Calculated properties

crystal  case  method  remark  result
gaseous Sn(OMe)2  name: dimethoxotin  B2GP-PLYP-D3(BJ)//ωB97X-D3(BJ)  not checked against measurements  vertical ionization energy 9.48 eV; adiabatic ionization energy (the cation is rearranged) 8.35 eV; vertical electron affinity 0.29 eV; adiabatic electron affinity 0.61 eV; anion vertical detachment energy 0.99 eV
gaseous ZrCl4(NCMe)  name: (acetonitrile)tetrachlorozirconium  B2GP-PLYP-D3(BJ)//ωB97X-D3(BJ)  not checked against measurements  vertical ionization energy 10.74 eV; adiabatic ionization energy 9.63 eV; vertical electron affinity 0.58 eV; adiabatic electron affinity (the anion is in loosely held pieces) 1.17 eV; anion vertical detachment energy (the anion is in loosely held pieces) 2.49 eV
gaseous InOCl  name: chlorooxoindium  B2GP-PLYP-D3(BJ)//ωB97X-D3(BJ)  not checked against measurements  vertical ionization energy 9.85 eV; adiabatic ionization energy 9.62 eV; vertical electron affinity 1.00 eV; adiabatic electron affinity 1.77 eV; anion vertical detachment energy 3.19 eV
gaseous AsFBr2  name: dibromofluoroarsine  ωB97M-V//ωB97X-D3(BJ)  -  vertical ionization energy 10.51 eV
gaseous ZrClBr3  name: tribromochlorozirconium  ωB97M-V//ωB97X-D3(BJ)  -  vertical ionization energy 10.91 eV
gaseous SiF3  name: silicon trifluoride  CCSD(T)//ωB97X-D3(BJ)  not checked against measurements  vertical ionization energy 10.67 eV; vertical electron affinity 1.64 eV; anion vertical detachment energy 3.21 eV
gaseous ZrF3(NH2)  name: amidotrifluorozirconium  PBE0-D3(BJ)//ωB97X-D3(BJ)  not checked against measurements  vertical ionization energy 10.46 eV; adiabatic ionization energy 9.72 eV; adiabatic electron affinity 0.20 eV; anion vertical detachment energy 1.54 eV
gaseous FeMe  name: methyliron  ωB97M-V//ωB97X-D3(BJ)  not checked against measurements  vertical ionization energy 7.21 eV; adiabatic ionization energy 7.21 eV; vertical electron affinity 0.60 eV; adiabatic electron affinity 0.68 eV; anion vertical detachment energy 0.73 eV
gaseous Te(SH)2  name: bis(sulfanyl)tellurium  PBE0-D3(BJ)//ωB97X-D3(BJ)  not checked against measurements  vertical ionization energy 8.74 eV; adiabatic ionization energy 8.23 eV; adiabatic electron affinity 1.46 eV; anion vertical detachment energy 2.63 eV
gaseous FeOCl2  name: dichlorooxoiron  ωB97M-V//ωB97X-D3(BJ)  not checked against measurements; spin-contaminated  vertical ionization energy 11.00 eV; anion vertical detachment energy 4.55 eV
gaseous AsEt3  name: triethylarsine  B2GP-PLYP-D3(BJ)//ωB97X-D3(BJ)  -  vertical ionization energy 8.28 eV; adiabatic ionization energy 7.60 eV
gaseous CoCl2(PMe3)  name: dichloro(trimethylphosphine)cobalt  PBE0-D3(BJ)//ωB97X-D3(BJ)  not checked against measurements  vertical ionization energy 8.51 eV; adiabatic ionization energy 8.00 eV; vertical electron affinity 1.36 eV; adiabatic electron affinity 1.62 eV; anion vertical detachment energy 1.95 eV